When Y2MgHfO6 in R3 is calculated with r2SCAN, the mean Bader charge (Y) is 2.23 e, the mean Bader charge (Mg) is 1.76 e, the mean Bader charge (Hf) is 2.64 e and the mean Bader charge (O) is -1.48 e.
When C₁₁H₂₀AuClN₄O in P1̄, #2 is calculated with r2SCAN+rVV10, the mean Bader charge (N) is -1.34 e, the mean Bader charge (H) is 0.10 e, the mean Bader charge (Au) is 0.17 e, the mean Bader charge (C) is 0.46 e, the mean Bader charge (O) is -1.19 e and the mean Bader charge (Cl) is -0.78 e.
When Ag₃AmF₇ in Cm, #8 is calculated with r2SCAN, the mean Bader charge (Ag) is 0.83 e, the mean Bader charge (Am) is 2.62 e and the mean Bader charge (F) is -0.73 e.
We ran r2SCAN+rVV10 on Sr₃BiP in P2₁/c, #14 and found that its mean Bader charge (Sr) is 1.36 e, its mean Bader charge (Bi) is -2.01 e and its mean Bader charge (P) is -2.08 e.
We ran r2SCAN on HfAl₄C₄ in P3̄m1, #164 and found that its mean Bader charge (Hf) is 2.10 e, its mean Bader charge (Al) is 2.37 e and its mean Bader charge (C) is -2.90 e.
We ran r2SCAN on Hf₃V₂Ge₃ in P6₃/mcm, #193 and found that its mean Bader charge (Hf) is 1.19 e, its mean Bader charge (V) is 0.74 e and its mean Bader charge (Ge) is -1.68 e.
We ran r2SCAN+rVV10 on NaLiPb₂Br₆ in R3, #146 and found that its mean Bader charge (Na) is 0.87 e, its mean Bader charge (Li) is 0.91 e, its mean Bader charge (Pb) is 1.22 e and its mean Bader charge (Br) is -0.70 e.
We ran r2SCAN+rVV10 on CaSbAs in Cmcm, #63 and found that its mean Bader charge (Ca) is 1.41 e, its mean Bader charge (Sb) is -0.54 e and its mean Bader charge (As) is -0.87 e.
When Ag₄Ga₂Al₃ in P3m1, #156 is calculated with r2SCAN, the mean Bader charge (Ag) is -0.41 e, the mean Bader charge (Ga) is -0.19 e and the mean Bader charge (Al) is 0.67 e.
We ran r2SCAN on AgAl2 in Pmmn and found that its mean Bader charge (Ag) is -0.72 e and its mean Bader charge (Al) is 0.36 e.
We ran r2SCAN on ZrTa2Ga2 in P4/mbm and found that its mean Bader charge (Zr) is 1.23 e, its mean Bader charge (Ta) is 0.49 e and its mean Bader charge (Ga) is -1.10 e.
When Pd2CuZn in Fm-3m is calculated with r2SCAN, the mean Bader charge (Pd) is -0.36 e, the mean Bader charge (Cu) is 0.21 e and the mean Bader charge (Zn) is 0.51 e.
When Sr₂Bi₂O₅ in P2₁/c, #14 is calculated with r2SCAN, the mean Bader charge (Sr) is 1.61 e, the mean Bader charge (Bi) is 1.72 e and the mean Bader charge (O) is -1.33 e.
When C26H38N6S2 in P-1 is calculated with r2SCAN+rVV10, the mean Bader charge (C) is 0.18 e, the mean Bader charge (H) is 0.08 e, the mean Bader charge (N) is -1.23 e and the mean Bader charge (S) is -0.17 e.
We ran r2SCAN on Li₂HfZrO₂N₂ in P4/mmm, #123 and found that its mean Bader charge (Li) is 0.89 e, its mean Bader charge (Hf) is 2.47 e, its mean Bader charge (Zr) is 2.43 e, its mean Bader charge (O) is -1.47 e and its mean Bader charge (N) is -1.88 e.
When SrMg₁₄NiO₁₆ in P4/mmm, #123 is calculated with r2SCAN+U, the mean Bader charge (Sr) is 1.46 e, the mean Bader charge (Mg) is 1.74 e, the mean Bader charge (Ni) is 1.24 e and the mean Bader charge (O) is -1.70 e.